crystal; space group; case; theory; remark; computed energy band gap [eV]
ordered Mg0.2Cd0.4Hg0.4Se(100); I-4m2; d_slab = 8.6 Å; HSE06; -; 1.8
PtSSe; Cm; sheet, 2 layers; optB88-vdW; -; 0.7
ordered K0.5Na0.5MgBi; P4mm; -; PBEsol; -; 0.2
ScSe2(001); C2/m; d_slab = 15.7 Å; HSE06; -; 1.5
NiPt4Fe5; Pmmm; -; HSE06; -; 0.0
HfMnF6; R-3; -; HSE06; doubtful; 5.9
CuBa2P2O8; -; thin (001)-oriented layer, ~13 Å thick; HISS; not the ground state; 4.7
ordered Ta0.75Nb0.25Se2; P-3m1; -; HSE12s; -; 0.0
Sc6Te3SeS2; C2/m; (010) surface, 5.8 Å film; HSE12s; -; 0.0
CoV2BaO8(10-10); P-3; d_slab = 4.5 Å; HSE06; -; 2.2
AlIn2N3(10-10); P-3m1; d_slab = 8.2 Å; HSE06; -; 0.0
Co2PtRh12; I4/m; -; HSE06; -; 0.0
W3Se4STe; P1; -; LDA; -; 0.9
molybdenum(IV) oxide; -; thin (110)-oriented layer, ~10 Å thick, outermost O replaced by S; HSE06; -; 0.0
La4RuAu; C2/c; (100) surface, 8.3 Å film; r²SCAN+SOC; -; 0.0
AuAgCuIn3; C2/m; (110) surface, 4.7 Å film; GAM; -; 0.0
BiAuCaSe3(010); P21/m; d_slab = 6.0 Å; PBEsol; -; 1.8
Pt2LaGe(100); Pnma; d_slab = 7.6 Å; r2SCAN; -; 0.0
Au3Pd8; -; thin (100)-oriented layer, ≈8-Å-thick layer, film plane {510} in the underlying cubic frame; HSEsol; -; 0.0
AgScFr2Cl6; Fm-3m; -; HISS+SOC; -; 5.7
BiAsSe3; R3m; -; HSE06; -; 0.8
SnHgSe2; R3m; -; HSE06+D3; -; 0.9
ZnAcAsO(101); P4/nmm; d_slab = 7.6 Å; r2SCAN; -; 1.2
Au6LuY; Pmm2; -; optPBE-vdW; -; 0.0